DFT results

orthorhombic aluminum silicide (Al<sub>2</sub>Si) [Cmcm, No. 63] / r²SCAN / volume per atom: 17.6 Å³/atom
monoclinic Zr-Ta-Co compound ZrTaCo<sub>2</sub> (001) surface [P2<sub>1</sub>/m, No. 11], no spin / GGA-PBEsol / γ<sub>surf</sub>: 2.00 J/m2
Mg2Fe6Ni6As7 [P-6] / r²SCAN / net spin moment: 0.24 μB per atom
RuO4 [C2/c], no spin / r²SCAN / volume per atom: 15.6 Å³/atom
monoclinic platinum aluminum niobium oxide (PtAlNbO<sub>6</sub>) [P2/m, No. 10] / r²SCAN / calculated band gap: 1.04 eV
rhombohedral Y-Co-Cu compound Y<sub>6</sub>Co<sub>13</sub>Cu<sub>5</sub> [R-3m, No. 166] / r²SCAN / enthalpy of formation: -0.12 eV/atom
YBe4Al [F-43m] / r²SCAN / net spin moment: 0.00 μB per atom
monoclinic strontium technetium oxide (SrTcO<sub>3</sub>) [C2/c, No. 15] / r²SCAN / enthalpy of formation: -2.40 eV/atom
tetragonal manganese indium arsenide (MnInAs) [P4/nmm, No. 129] / r²SCAN / maximum on-site magnetic moment: 3.83 μ_B / magnetization: 0.00 T / magnitude of the spin polarisation P at the Fermi energy: 0.00 % / energetic preference for ferromagnetism over the lowest-lying alternative ordering: -304 meV per magnetic atom
trigonal nickel scandium selenide (NiSc<sub>2</sub>Se<sub>5</sub>) [P-3, No. 147] / r²SCAN+rVV10 / net spin moment: 0.00 μB per atom
tetragonal barium gallium carbide (BaGa<sub>4</sub>C<sub>5</sub>) [P-42m, No. 111] / r²SCAN+rVV10 / volume per atom: 17.7 Å³/atom
BiFeInTe4 [Pc] / r²SCAN+rVV10 / volume per atom: 33.6 Å³/atom
θ-CuGa<sub>2</sub> / r²SCAN / density ρ: 7.40 g/cm³ / decomposition energy (negative if stable): 20 meV/atom / atomization energy per atom: 3.27 eV/atom / density of states at the Fermi level: 0.23 per eV per atom
cubic Fe-Pd compound Fe<sub>3</sub>Pd [Fm-3m, No. 225] / r²SCAN / maximum on-site magnetic moment: 3.17 μ_B / magnetization: 2.08 T / magnitude of the spin polarisation P at the Fermi energy: 57 % / energetic preference for ferromagnetism over the lowest-lying alternative ordering: 172 meV per magnetic atom
hexagonal Cu<sub>3</sub>FeGa<sub>2</sub>Rh<sub>2</sub>O<sub>9</sub> [P-6m2, No. 187] / r²SCAN+U (remark: the magnetic order is undecided) / net spin moment: 0.00 μB per atom
orthorhombic tungsten nickel carbide (W<sub>2</sub>NiC<sub>2</sub>) [Imm2, No. 44] / r²SCAN / calculated band gap: 0.00 eV
ScNi4Si2 [P42/mnm] / the RPA on formation and cohesion (on r²SCAN's orbitals) / RPA formation energy: -0.59 eV/atom / RPA atomization energy per atom: 4.86 eV/atom
triclinic gallium niobium molybdenum oxide (GaNbMoO<sub>7</sub>) [P-1, No. 2] / r²SCAN+rVV10 / volume per atom: 11.2 Å³/atom
monoclinic nickel aluminum zirconium nitride (NiAl<sub>2</sub>ZrN<sub>4</sub>) [Pm, No. 6] / r²SCAN / enthalpy of formation: -1.27 eV/atom
trigonal Li-Co-Ga compound Li<sub>3</sub>Co<sub>3</sub>Ga<sub>4</sub> [P-3, No. 147] / r²SCAN / volume per atom: 15.3 Å³/atom
tetragonal BaFe<sub>2</sub>GeSe<sub>6</sub> [P42<sub>1</sub>2, No. 90] / r²SCAN / volume per atom: 29.9 Å³/atom
As5F3 [P-3] / r²SCAN+rVV10 / shear modulus: 11 GPa / Young's modulus E: 27 GPa
Nb3Fe3H [Fd-3m] / r²SCAN / net spin moment: 0.95 μB per atom
FeCoAu2 [I4/mmm] / r²SCAN / density ρ: 14.26 g/cm³ / decomposition energy (negative if stable): 261 meV/atom / atomization energy per atom: 3.91 eV/atom / density of states at the Fermi level: 0.42 per eV per atom